Calculations on Fm-3m MgO(100) on Pnnm FeSe2(101) with r²SCAN+rVV10 with HSE06 band edges yield a valence offset (film less substrate) of -0.97 eV and a conduction offset (film less substrate) of 4.17 eV. With r²SCAN+rVV10 with HSE06 band edges, we obtain for C on O's site in Te2SO7 (Pmn21) (site 4b at 0.24 0.91 0.87) (remark: further charges may be stable) a transition level above valence band (-1/-2) of 3.02 eV and a transition level below conduction band (-1/-2) of 1.93 eV. Calculations on a Hᵢ center in tetragonal BaTiO₃ (P4mm) with DD-RSH-CAM (remark: By its imaginary polar vibration the perfect crystal would distort at 0 K, and these numbers are for the undistorted form) yield an emission peak if radiative (hole capture at charge 0) of 2.79 eV. With r2SCAN, we obtain for amorphous Ge6Se57Te37 a static dielectric constant of 16.021. Calculations on BaSrCa₂Rh (P4/mmm) with r2SCAN yield a field gradient's asymmetry (Ca) of 0.05. With r2SCAN, we obtain for RuPtGa₂ (P4/mmm) a field gradient Vzz (Pt) of -15.3 ×10²¹ V/m² and a field gradient's asymmetry (Pt) of 0.00. Calculations on Li2Ti6O13 (C2/m) with r2SCAN yield a vibrational entropy (50 K) of 13 J/(mol K). With r²SCAN+rVV10, we obtain for 1L-antimonene/1L-BiOBr (remark: unreliable, as it has next to no gap) an interface dipole of 0.033 eV.